Calculated properties

| Crystal | System | Theory | Result |
|---|---|---|---|
| gaseous Ir(Me-amd)(cod) | Me-amd: N,N'-dimethylacetamidinato, cod: 1,5-cyclooctadiene | PBE0-D3(BJ) | shortest Ir-N bond in the coordination sphere of the central atom 2.069 angstrom; longest Ir–N distance from central atom to ligand 2.073 angstrom; shortest Ir-C bond in the coordination sphere of the central atom 2.086 angstrom; longest Ir–C distance from central atom to ligand 2.105 angstrom; q_IAO of the central Ir 0.67 e; atoms-in-molecules (AIM) charge of the central Ir atom 0.71 e |
| gaseous Ir(Me-amd)(C2H4)2⁻ | doublet, anion of: (N,N'-dimethylacetamidinato)bis(ethylene)iridium | ωB97X-D3(BJ) | shortest center-to-ligand Ir-N distance 2.165 angstrom; longest center-to-ligand Ir–N distance 2.397 angstrom; shortest center-to-ligand Ir-C distance 2.077 angstrom; longest center-to-ligand Ir–C distance 2.108 angstrom; C2H4-Ir-C2H4 angle 135 degrees; smallest C2H4-Ir-N angle 100 degrees |
| gaseous Ir(iPr-amd)(C2H4)2 | iPr-amd: N,N'-diisopropylacetamidinato | PBE0-D3(BJ) | shortest Ir-N bond in the coordination sphere of the central atom 2.077 angstrom; longest Ir–N distance from central atom to ligand 2.090 angstrom; shortest Ir-C bond in the coordination sphere of the central atom 2.090 angstrom; longest Ir–C distance from central atom to ligand 2.109 angstrom; q_IAO of the central Ir 0.71 e; atoms-in-molecules (AIM) charge of the central Ir atom 0.74 e |
| gaseous Ir(iPr-amd)(CO)⁺ | doublet, cation of: carbonyl(N,N'-diisopropylacetamidinato)iridium | ωB97X-D3(BJ) | shortest center-to-ligand Ir-N distance 1.878 angstrom; longest center-to-ligand Ir–N distance 2.066 angstrom; distance from the iridium centre to a ligand carbon atom 1.894 angstrom; minimum bond angle θ(C–Ir–N) 103 deg; widest angle at iridium between Ir–C and Ir–N bonds 169 deg; angle N-Ir-N 65 deg |